Simulation summary

Within transition-state theory on rev-vdW-DF2//r²SCAN+rVV10 (no better than guessing on published processes), the initial uptake of tricarbonyl(1,3-cyclohexadiene)ruthenium after the inhibitor butanethiol (100 Pa; a layer with a one-molecule gap in each cell wherever it stays) on clean TiN(100) versus amorphous SiO2 with a surface OH density of 4.1 per nm² (P_prec = 10 Pa) (remark: this method missed its lab check on sticking probabilities; first steps on ideal surfaces, not a film's selectivity; one patch of a glass that a learned potential made; the limits are for a further step that takes 1 s or no time; the slab has a lower form; this approach missed its lab check on selectivity; uptake on SiO2 may be too low; uptake on TiN(100) is rough) is found to have a lower bound of log10 of the TiN(100)-to-SiO2 uptake-rate ratio at 150 °C of -29.3, a lower bound of log10 of the TiN(100)-to-SiO2 uptake-rate ratio at 250 °C of -23.9, a lower bound of log10 of the TiN(100)-to-SiO2 uptake-rate ratio at 350 °C of -20.2, an upper estimate of the log10 relative uptake rate, TiN (100) versus SiO2, at 150 °C of -19.9, an upper estimate of the log10 relative uptake rate, TiN (100) versus SiO2, at 250 °C of -14.5 and an upper estimate of the log10 relative uptake rate, TiN (100) versus SiO2, at 350 °C of -12.6.